Computed values

| Compound | Symmetry | Case | Method | Remark | Highest optical phonon frequency at Γ [cm-1] |
|---|---|---|---|---|---|
| Ba2GaAl | R3m | - | HSE06 | without LO-TO splitting | 300 |
| tetragonal SnZn2GeP4 | I-4 | - | r²SCAN | without LO-TO splitting | 375 |
| cubic Rb4ClBr3 | Pm-3m | -1.2% [110] uniaxial strain | HSE06 | without LO-TO splitting | 93 |
| rhombohedral GaRuSr2 | R3m | (0001)-plane biaxial strain: -0.75% | HSE06 | without LO-TO splitting | 255 |